| Crystal | Space group | System | Method | Remark | Isotropic ²⁹Si hyperfine coupling a [MHz] | Axial ²⁹Si hyperfine coupling b (A∥ = a + 2b) [MHz] |
|---|---|---|---|---|---|---|
| diamond cubic silicon | Fd-3m | hafnium interstitial defect (Hf(i)), charge +1, spin 3/2, about Td symmetry, nucleus: Si with 4 Si at 2.34 to 2.36 Å, 4.54 Å from the atom with the most spin, mean of 12 alike | r²SCAN on HSE06 geometries | the isotropic part lacks core polarization | -5.22 | -0.09 |